Computed values

r2SCANh run on AlCrTe₂ (#122) finished: electronic band gap (r2SCANh hybrid meta-GGA) = 1.93 eV, difference between the direct and fundamental band gaps (r2SCANh) = 0.06 eV
r2SCANh run on CuCrSe₂ (#160) finished: electronic band gap (r2SCANh hybrid meta-GGA) = 0.90 eV, difference between the direct and fundamental band gaps (r2SCANh) = 0.64 eV
r2SCANh run on FeInN2 (Pna21) finished: electronic band gap (r2SCANh hybrid meta-GGA) = 1.89 eV, difference between the direct and fundamental band gaps (r2SCANh) = 0.20 eV
r2SCANh run on KCrTe (#129) finished: electronic band gap (r2SCANh hybrid meta-GGA) = 1.10 eV, difference between the direct and fundamental band gaps (r2SCANh) = 0.00 eV